Computed values

HSE06 on r2SCAN+rVV10 geometries predicts that a vacuum-separated HfO2 (001) slab containing 6 cation planes and constructed from the tetragonal structure (space group P42/nmc) (indexed on a 3.6 × 3.6 × 5.2 Å cell, with 1 NH3 taken up on each face per 25 Å² cell) (remark: not checked against measurements; the film left that phase as it relaxed, and what it became depends on the search) has a surface excess energy per unit area relative to the parent crystal and gaseous NH3 at 0 K, averaged over both sides of 0.330 J/m².
DD-PBE0 on HSE06 geometries gives Cr on Al's site in α-Al2O3 (space group R-3c) (charge -2, spin 5/2, about C3 symmetry, nucleus: Al with 6 O at 1.80 to 2.10 Å, 2.87 Å from the atom with the most spin, mean of 3 alike) (remark: the isotropic part lacks core polarization) a ²⁷Al isotropic hyperfine coupling constant of 0.21 MHz and an axial part b of the aluminum-27 hyperfine interaction (A∥ = A_iso + 2b) of 0.78 MHz.
ωB97M-V/C-PCM//B3LYP-D4 predicts that Si(NH2)2F-N(SiH3)2 + HO2⁻ (O-O intact) in aqueous solution, Si-N bond cleavage (silicon nitride cluster model) (3 further explicit waters, etchant at 1 mol/L, associative path) (remark: this method missed its lab check) has a Gibbs energy of the third reaction intermediate (adduct) minus the summed Gibbs energies of the individual reactants at 25 °C of -31.8 kJ/mol, a ΔG‡ of TS4 (H transfer) measured from the separated reactants at 25 °C of -11.4 kJ/mol, a ΔG_IM4 relative to the sum of the isolated reactants (adduct, T = 25 °C) of -14.4 kJ/mol, a G_rel(TS5), separated-reactant reference, Si–N cleavage and H transfer, 25 °C of 48.9 kJ/mol and a ΔG of the product complex vs. separated reactants (25 °C) of -28.6 kJ/mol.
r2SCAN gives a Re_{Ta} center in Ta5N6 (space group P63/mcm, #193) (the lowest of the inequivalent sites) (remark: not checked against measurements; the ideal crystal is unstable in this method) a solution energy of Re relative to bulk Re and bulk Ta of 2.57 eV.